1. a single Au adatom on Si(111), with one F on each top Si atom: r2SCAN+rVV10 (remark: this method missed its lab check on metal adatoms; an idealized termination; one such structure, met by chance) E_ads (free-atom reference) after it has entered or rearranged the surface -1.396 eV
2. a single Os adatom on monolayer MoTe2: r2SCAN+rVV10 (remark: this method missed its lab check on metal adatoms; one such structure, met by chance) E_ads (free-atom reference) after it has entered or rearranged the surface -5.209 eV
3. single Cu adatom on Al(111) with 0.25 ML Pb substituted into the top layer: r2SCAN+rVV10 (remark: this method missed its lab check on metal adatoms; the added element's arrangement is assumed; one such structure, met by chance) E_ads (free-atom reference) after it has entered or rearranged the surface -4.284 eV
4. single Ru adatom on Ta(110) with 0.25 ML Mg substituted into the top layer: r2SCAN+rVV10 (remark: this method missed its lab check on metal adatoms; the added element's arrangement is assumed; one such structure, met by chance) E_ads (free-atom reference) after it has entered or rearranged the surface -8.386 eV
5. isolated Si adatom on a 1T-PtSe2 monolayer: r2SCAN+rVV10 (remark: not checked against measurements; one such structure, met by chance) E_ads (free-atom reference) after it has entered or rearranged the surface -4.450 eV
6. a single Si adatom on bare InAs(110): r2SCAN+rVV10 (remark: not checked against measurements; a lower site may have been missed; one such structure, met by chance) E_ads (free-atom reference) after it has entered or rearranged the surface -3.700 eV
7. individual Co adatom on Cu(111) in the presence of 0.25 ML of coadsorbed N: r2SCAN+rVV10 (remark: this method missed its lab check on metal adatoms; functionals disagree on its spin; the added element's arrangement is assumed; one such structure, met by chance) E_ads (free-atom reference) after it has entered or rearranged the surface -5.553 eV
8. single Ni adatom at a densely packed step edge of Ag(100): r2SCAN+rVV10 (remark: this method missed its lab check on metal adatoms; functionals disagree on its spin; one such structure, met by chance) E_ads (free-atom reference) after it has entered or rearranged the surface -3.405 eV